Calculated properties

monoclinic HfO2 in P21/c, S on O's site next to Sn on Hf's site, charge +2, on the O site with 3 Hf at 2.04 to 2.14 Å, atom: Hf with 6 O at 2.02 to 2.27 Å and 1 S at 2.48 Å, 2.3 Å from the defect
functional: DFT (r2SCAN)
ground-state partial charge on hafnium from Bader analysis: 2.55 e
Δq_Bader(Hf) relative to the pristine bulk: -0.10 e

nickel silicide NiSi2 in #225, vacancy-mediated Hf diffusion, replacing nickel, with a nickel-site vacancy as its partner
functional: DFT (r2SCAN)
remark: in the lowest pair an atom of Si has filled the Ni vacancy and left its own site empty
net atomic charge of Hf from Bader analysis, lowest-energy state: 1.46 e
local magnetic moment on Hf in the most stable configuration: 0 Bohr magnetons
defect relaxation volume in the ground state: 9.2 Å³
shortest Hf-Si distance in the lowest-energy state: 2.53 Å
shortest Hf-Ni distance in the lowest-energy state: 2.94 Å

an extra Hf atom in amorphous Ti47N33O20, relaxed from the largest voids, mean over sites
functional: DFT (r2SCAN)
remark: a learned potential made the glass
QB(Hf), relaxed site: 2.15 e
Bader volume of Hf at its equilibrium site: 12.0 Å³
magnetic moment of Hf at rest: 0 Bohr magnetons
minimum interatomic distance to Hf at its resting site: 2.06 Å

cobalt silicide CoSi2 in #225, vacancy-mediated Hf diffusion, Hf substituting for Co together with an Co vacancy as the initial state, whose lowest-energy solute-vacancy complex places Hf on an Si site
functional: DFT (r2SCAN)
remark: a structure wasn't relaxed in its final electronic state
net Bader charge of the Hf atom in the transition state: 1.39 e
local magnetic moment on Hf in the transition state: 0.01 Bohr magnetons
transition-state relaxation volume: 20.4 Å³
nearest hafnium-silicon distance at the transition state: 2.48 Å
nearest hafnium-cobalt distance at the transition state: 2.59 Å

Hf on Cu's site in amorphous Cu50Ta50, mean over sites
functional: DFT (r2SCAN)
remark: a learned potential made the glass
Hf Bader charge: 1.09 e
QTAIM atomic volume of Hf: 14.6 Å³
Hf magmom: 0 Bohr magnetons
shortest Hf–X distance (X = any atom): 2.53 Å

α-Al2O3 in #167, substitutional Ca on the Al site paired with substitutional Hf on the Al site (CaAl–HfAl), charge 0, atom: Hf with 6 O at 2.01 to 2.06 Å, part of the defect
functional: DFT (r2SCAN)
ground-state partial charge on hafnium from Bader analysis: 2.60 e

Al3Sc in Pm-3m, Hf migration by the vacancy mechanism, starting from Hf on Al's site and a vacancy of Al, whose lowest pair has Hf moved to Sc's site
functional: DFT (r2SCAN)
net Bader charge of the Hf atom in the transition state: 0.36 e
local magnetic moment on Hf in the transition state: 0 Bohr magnetons
transition-state relaxation volume: 13.7 Å³
nearest hafnium-aluminum distance at the transition state: 2.82 Å
nearest hafnium-scandium distance at the transition state: 2.97 Å

hexagonal La2O3, substitutional Hf on the La site paired with substitutional Sr on the La site (HfLa–SrLa), charge -2, on the O site with 4 La at 2.37 to 2.45 Å, atom: Hf with 6 O at 2.08 to 2.18 Å, part of the defect
functional: DFT (r2SCAN)
ground-state partial charge on hafnium from Bader analysis: 2.58 e

hexagonal GeO2, substitutional Hf on the Ge site paired with a vacant O site (HfGe–VO), charge +2, atom: Hf with 6 O at 1.89 to 2.65 Å, part of the defect
functional: DFT (r2SCAN)
ground-state partial charge on hafnium from Bader analysis: 2.61 e

excess Hf atom in non-crystalline Ir45Ta55, atom relaxed after insertion at the largest voids, unweighted mean over sites
functional: DFT (r2SCAN)
remark: a learned potential made the glass
Bader partial charge of hafnium at the transition state of the lowest-activation-energy hop: 1.50 e
atomic volume of Hf from Bader analysis, saddle point of the easiest hop: 13.3 Å³
magnetic moment of Hf at the easiest hop's saddle: 0 Bohr magnetons
nearest-neighbor distance of Hf at the saddle point of the lowest-barrier hop: 2.58 Å

cubic O3Y2 in #206, substitutional Hf on the Y site (HfY), charge -1, on the Y site with 6 O at 2.25 to 2.33 Å, atom: Hf with 6 O at 2.08 to 2.76 Å, part of the defect
functional: DFT (r2SCAN)
ground-state partial charge on hafnium from Bader analysis: 1.78 e

Ni2Al3 intermetallic in #164, vacancy-mediated Hf diffusion, replacing aluminum, with an aluminum-site vacancy as its partner
functional: DFT (r2SCAN)
net Bader charge of the Hf atom in the transition state: 1.50 e
local magnetic moment on Hf in the transition state: 0 Bohr magnetons
transition-state relaxation volume: 6.2 Å³
nearest hafnium-nickel distance at the transition state: 2.47 Å
nearest hafnium-aluminum distance at the transition state: 2.84 Å

F/a-SiO2 at 4.1 F atoms nm⁻², Hf atom (bonded to 11 C and O, and to F of the surface) of intact adsorbed Hf(MeCp)2Me(OMe), surface concentration Γ = 0.69 nm⁻²
functional: r2SCAN on r2SCAN+rVV10 geometries
remark: one small patch, and a learned potential made the glass; the surface is metastable, as it has a lower form; partly dissociated, with a bond stretched by over 18%
Bader effective charge of hafnium in the ground state: 2.20 e
final-state Bader charge of Hf, including the core-hole charge: 2.09 e
number of electrons gained by the adsorbate on core-hole formation from Bader analysis, which overestimates the charge transfer: 0.10